{"formula": "Nb2Rh2InSb", "sg": "No. 122", "xc": "DFT (r2SCAN)", "electron effective mass mn* (density of states) [m₀]": 0.47, "300 K effective density of conduction-band states NC [per cm³]": 8.2e+18, "energy offset of the second conduction band from the first [eV]": 0.00, "hole effective mass mh* [m₀]": 0.38, "m*_DOS,h [m₀]": 0.73, "Nv at 300 K [per cm³]": 1.6e+19}
{"formula": "V2O2(CN2)", "sg": "P-3m1", "xc": "DFT (r2SCAN)", "electron effective mass mn* (density of states) [m₀]": 1.8, "300 K effective density of conduction-band states NC [per cm³]": 6.1e+19, "gap to the next-higher conduction band in the same spin channel [eV]": 0.57, "opposite-spin CB edge relative to the overall CB minimum [eV]": 0.86, "hole effective mass mh* [m₀]": 2.2, "m*_DOS,h [m₀]": 5.2}
{"formula": "SrCoGe", "sg": "No. 62", "xc": "DFT (r2SCAN)", "electron effective mass mn* (density of states) [m₀]": 3.9, "300 K effective density of conduction-band states NC [per cm³]": 1.9e+20, "gap to the next-higher conduction band in the same spin channel [eV]": 0.08, "hole effective mass mh* [m₀]": 3.2, "m*_DOS,h [m₀]": 5.4, "Nv at 300 K [per cm³]": 3.1e+20}
{"formula": "Li2V2Se3S", "sg": "No. 156", "xc": "DFT (r2SCAN)", "electron effective mass mn* (density of states) [m₀]": 2.7, "300 K effective density of conduction-band states NC [per cm³]": 1.1e+20, "gap to the next-higher conduction band in the same spin channel [eV]": 0.22, "hole effective mass mh* [m₀]": 2.5, "m*_DOS,h [m₀]": 4.0, "Nv at 300 K [per cm³]": 2e+20}
{"formula": "BGGSe", "sg": "No. 1", "xc": "r2SCAN+rVV10", "electron effective mass mn* (density of states) [m₀]": 2.9, "300 K effective density of conduction-band states NC [per cm³]": 1.2e+20, "energy offset of the second conduction band from the first [eV]": 0.49, "hole effective mass mh* [m₀]": 1.1, "m*_DOS,h [m₀]": 2.7, "Nv at 300 K [per cm³]": 1.1e+20}
{"formula": "Li5S2Cl", "sg": "No. 14", "xc": "DFT (r2SCAN)", "electron effective mass mn* (density of states) [m₀]": 0.58, "300 K effective density of conduction-band states NC [per cm³]": 1.1e+19, "energy offset of the second conduction band from the first [eV]": 0.00, "hole effective mass mh* [m₀]": 2.4, "m*_DOS,h [m₀]": 2.5, "Nv at 300 K [per cm³]": 1e+20}
{"formula": "C4H7O3N", "sg": "Pc", "xc": "r2SCAN+rVV10", "electron effective mass mn* (density of states) [m₀]": 3.4, "300 K effective density of conduction-band states NC [per cm³]": 1.5e+20, "energy offset of the second conduction band from the first [eV]": 0.00, "hole effective mass mh* [m₀]": 14, "m*_DOS,h [m₀]": 17, "Nv at 300 K [per cm³]": 1.8e+21}
{"formula": "C11H12Cl2N6O", "sg": "P-1", "xc": "r2SCAN+rVV10", "electron effective mass mn* (density of states) [m₀]": 5.5, "300 K effective density of conduction-band states NC [per cm³]": 3.2e+20, "energy offset of the second conduction band from the first [eV]": 0.11, "hole effective mass mh* [m₀]": 13, "m*_DOS,h [m₀]": 14, "Nv at 300 K [per cm³]": 1.3e+21}
{"formula": "Mg6ZnFeO8", "sg": "P4/mmm", "xc": "r2SCAN+U", "electron effective mass mn* (density of states) [m₀]": 0.36, "300 K effective density of conduction-band states NC [per cm³]": 5.5e+18, "gap to the next-higher conduction band in the same spin channel [eV]": 0.65, "hole effective mass mh* [m₀]": 29, "m*_DOS,h [m₀]": 11, "Nv at 300 K [per cm³]": 9.6e+20}
{"formula": "Na3ScAl2Se6", "sg": "C2/m", "xc": "DFT (r2SCAN)", "electron effective mass mn* (density of states) [m₀]": 4.2, "300 K effective density of conduction-band states NC [per cm³]": 2.1e+20, "energy offset of the second conduction band from the first [eV]": 0.19, "hole effective mass mh* [m₀]": 1.0, "m*_DOS,h [m₀]": 2.2, "Nv at 300 K [per cm³]": 8.5e+19}
{"formula": "Ba3SrSi8O8N8", "sg": "P1", "xc": "DFT (r2SCAN)", "electron effective mass mn* (density of states) [m₀]": 1.7, "300 K effective density of conduction-band states NC [per cm³]": 5.5e+19, "energy offset of the second conduction band from the first [eV]": 0.57, "hole effective mass mh* [m₀]": 3.6, "m*_DOS,h [m₀]": 3.4, "Nv at 300 K [per cm³]": 1.6e+20}
{"formula": "K8Sb2Se", "sg": "Immm", "xc": "r2SCAN+rVV10", "electron effective mass mn* (density of states) [m₀]": 0.21, "300 K effective density of conduction-band states NC [per cm³]": 2.4e+18, "energy offset of the second conduction band from the first [eV]": 1.04, "hole effective mass mh* [m₀]": 2.9, "m*_DOS,h [m₀]": 4.7, "Nv at 300 K [per cm³]": 2.5e+20}
{"formula": "tin dibromide", "sg": "No. 62", "xc": "r2SCAN+rVV10", "electron effective mass mn* (density of states) [m₀]": 2.0, "300 K effective density of conduction-band states NC [per cm³]": 7e+19, "energy offset of the second conduction band from the first [eV]": 0.03, "hole effective mass mh* [m₀]": 1.4, "m*_DOS,h [m₀]": 3.0, "Nv at 300 K [per cm³]": 1.3e+20}
{"formula": "Rb2Li2PuSe4", "sg": "No. 12", "xc": "r2SCAN+rVV10", "electron effective mass mn* (density of states) [m₀]": 8.5, "300 K effective density of conduction-band states NC [per cm³]": 6.2e+20, "gap to the next-higher conduction band in the same spin channel [eV]": 0.02, "hole effective mass mh* [m₀]": 1.7, "m*_DOS,h [m₀]": 2.2, "Nv at 300 K [per cm³]": 8.1e+19}
{"formula": "La2Te4SO14", "sg": "No. 2", "xc": "DFT (r2SCAN)", "electron effective mass mn* (density of states) [m₀]": 2.0, "300 K effective density of conduction-band states NC [per cm³]": 7.2e+19, "energy offset of the second conduction band from the first [eV]": 0.14, "hole effective mass mh* [m₀]": 4.0, "m*_DOS,h [m₀]": 6.4, "Nv at 300 K [per cm³]": 4.1e+20}
{"formula": "Na2CaHgSb2", "sg": "No. 26", "xc": "r2SCAN+rVV10", "electron effective mass mn* (density of states) [m₀]": 0.11, "300 K effective density of conduction-band states NC [per cm³]": 9.3e+17, "energy offset of the second conduction band from the first [eV]": 0.31, "hole effective mass mh* [m₀]": 0.30, "m*_DOS,h [m₀]": 0.96, "Nv at 300 K [per cm³]": 2.3e+19}